Calculated properties

According to HSEsol, Y2Co2Te [P-6m2] (remark: doubtful; without LO-TO splitting) has a highest phonon wavenumber at q = 0 (without LO–TO splitting) of 259 cm⁻¹.

According to rev-vdW-DF2, NiCuS2 [P-4m2] has a DOS near E_F (about ±0.4 eV) of 1.021 states/eV per atom.

At the PET-OMat-S (machine-learned potential) level, CdMg7S5Se3 [P3m1] shows a VRH shear modulus G of 16.74 GPa, a polycrystalline Young's modulus (Hill) of 45.18 GPa, a c11 of 74.18 GPa, a c12 of 41.86 GPa, a c13 of 34.20 GPa and a c33 of 81.74 GPa.

According to r2SCAN, Pb3Si [Pmma] has a DOS near E_F (about ±0.2 eV) of 0.243 states/eV per atom.

According to PBEsol, In5GaAs3PSb2 [P1] (ε_biax = -2.4% in the (010) plane) (remark: without LO-TO splitting) has a highest phonon wavenumber at q = 0 (without LO–TO splitting) of 313 cm⁻¹.

According to LDA, LiBeP [P4/nmm] (ε = +1.5% along [001], all other strain components zero) has a conduction-band effective mass of 0.33 m_e.

According to r2SCAN, In4AlPAs4 [Imm2] has an atomic volume of 26.7 Å3/atom.

According to r2SCAN, MgHg2Te3 [Imm2] (pressurized to 2 GPa) (remark: without LO-TO splitting) has a highest phonon wavenumber at q = 0 (without LO–TO splitting) of 267 cm⁻¹.

At the r2SCAN level, In4AlAs5 [I-4m2] (lattice parameters set to In4AlP5 values) shows a nearest-neighbor distance averaged over all atoms of 2.505 angstrom and a ⟨d_NN⟩ (As site, 4-fold coordination) of 2.520 angstrom.

According to PBEsol, Sr2ScPO6 [Fm-3m] has a static dielectric constant of 22.6.

At the Hartree-Fock level, In5P4Sb [Cm] (ε = +3% along [100], all other strain components zero) shows an E_strain of 10.42 meV/atom and a uniaxial stress (+ tensile, − compressive) of 3.880 GPa.

At the HSE06 level, W2Ru3Al [P4/mmm] (lattice parameters set to Ti2Ru3Al values) shows a calculated electronic band gap of 0.00 eV.

According to PBEsol, InGa2P2As [I-4m2] (at 1.5 GPa) has an atomic volume of 22.2 Å3/atom.

According to Stillinger-Weber (force field), Cd3SSeTe [Imm2] (remark: without LO-TO splitting) has a highest phonon wavenumber at q = 0 (without LO–TO splitting) of 363 cm⁻¹.

At the MACE-MPA-0 (machine-learned potential) level, Ba3Ca5Cd2 [P1] shows a ΔE_f of -0.11 eV atom⁻¹.

According to PBEsol, Cr3Co4Zn [R-3m] has a lowest optical phonon frequency at Γ (imaginary shown as negative) of 128.9 cm⁻¹.

According to HSE06+D3, H2HgF4 [C2/m] (pressurized to 3 GPa) has an atomic volume of 10.6 Å3/atom.

At the r2SCAN level, Ca2IrInN [P4/mmm] shows an atomic volume of 20.0 Å3/atom.

According to HISS, Pd2InHf [P4/mmm] has a lowest optical phonon frequency at Γ (imaginary shown as negative) of 85.79 cm⁻¹.

According to LC-ωPBE, Sb2Se2Te [R3m] (uniaxially strained by -1.2% along [1-100]) has a calculated electronic band gap of 4.50 eV.

At the MACE-MPA-0 (machine-learned potential) level, Nb3Mo3Al2 [Pmm2] (remark: without LO-TO splitting) shows a highest phonon wavenumber at q = 0 (without LO–TO splitting) of 263 cm⁻¹.

According to PBEsol, FrTl2NbSe4 [I-42m] has a c33 of 29.20 GPa, a c44 of 2.42 GPa, a frequency of the highest optical mode at Γ in the computed cell of 314.3 cm⁻¹ and a Poisson's ratio ν_H in the Hill approximation of 0.354.

At the BLYP level, BaCaAu2Bi2 [P-3m1] (lattice parameters set to BaCaAu2Sb2 values) shows a calculated electronic band gap of 0.00 eV.

At the LDA level, Sr2AuO2Br [R-3m] (remark: doubtful) shows a harmonic mean of the directional hole effective masses of 5.710 m_e.